Task: estimate the r2SCAN ΔSCF on r2SCAN+rVV10 geometries result for a surface Al atom (bonded to F and 3 O, and to C of the adsorbate; 1.5 Å below the adsorbate-free surface's top heavy atom) beside intact adsorbed GaMe3 on amorphous Al2O3 surface at a coverage of 7.2 F atoms per nm² (coverage 0.90 per nm²) (remark: its lab check passed, but had no case like this; one small patch, and a learned potential made the glass; the surface is metastable, as it has a lower form; its calibration, in a metal, may not carry over; at best metastable, as a reacted form is lower; a bond of the surface opens).
Answer: Al 2p3/2 XPS peak position on a binding-energy scale zeroed at the adsorbate-free surface's vacuum level and calibrated with one measured line 81.93 eV